First-principles data

compound & space group & case & functional & remark & result \\
\hline
YZnPO & R-3m & +0.8% biaxial strain in the (10-10) plane & PBEsol & - & E_strain 1.259 meV/atom; average in-plane normal stress (+ tensile, − compressive) 1.634 GPa \\
Na2TaNbO6 & R3 & +0.75% shear strain between [1-100] and [0001] & MACE-MPA-0+D3(BJ) (machine-learned potential) & - & E_strain 0.069 meV/atom; τ 0.223 GPa \\
orthorhombic barium titanate & - & uniaxial [010] strain of +3% & rigid-ion Morse (force field) & doubtful & E_strain 7.658 meV/atom; uniaxial normal stress (compression negative) 6.295 GPa \\
CaPb2Zr3O9 & Amm2 & +2% uniaxial strain along [010], other dimensions held & MACE-MPA-0 (machine-learned potential) & - & E_strain 4.051 meV/atom; uniaxial normal stress (compression negative) 4.223 GPa \\
CdZnO2 & Pmc2_1, no. 26 & uniaxial [001] strain of +3% & LDA & - & E_strain 3.675 meV/atom; uniaxial normal stress (compression negative) 3.109 GPa \\
CZTSe & I-42m, no. 121 & ε = +1.6% along [100], all other strain components zero & PET-MAD-S 1.6+D3(BJ) (machine-learned potential) & - & E_strain 1.561 meV/atom; uniaxial normal stress (compression negative) 1.315 GPa \\
CoCuGeSi & Pmc2_1, no. 26 & ε = +2.4% along [010], all other strain components zero & PET-OMat-S (machine-learned potential) & - & E_strain 3.884 meV/atom; uniaxial normal stress (compression negative) 3.716 GPa \\
Fe3Co2Ni & P4/mmm, no. 123 & [100]–[001] shear strain: +3.6% & MACE-MPA-0 (machine-learned potential) & - & E_strain 6.275 meV/atom; τ 4.765 GPa \\